Crystal	Space group	Functional	Result
K2ZrTaC6	Fm-3m	RPA@r²SCAN	formation energy per atom 1.5 eV atom⁻¹
Fe3Co3Pt4	P3m1	MACE-MPA-0 (machine-learned potential)	GH 56.47 GPa; VRH Young's modulus 154.8 GPa; elastic stiffness constant C11 328.3 GPa; elastic stiffness constant C12 172.3 GPa; elastic stiffness constant C13 122.5 GPa; elastic stiffness constant C33 315.1 GPa
tetragonal CuAl3As2Te2	P-4m2, tetragonal	r2SCAN	density 4.557 g/cm3; average nearest-neighbor distance ⟨dNN⟩ 2.506 angstrom; lattice constant a 4.120 angstrom; c lattice constant 11.79 angstrom; mean distance between the tellurium site and the 4 closest atoms 2.589 angstrom
cubic NaBaHfNbO6	F-43m, cubic	SevenNet-0 (machine-learned potential)	polycrystalline longitudinal sound velocity 6.616 km s⁻¹; shear sound speed (polycrystalline) 3.580 km s⁻¹; Debye temperature (elastic) 494.6 K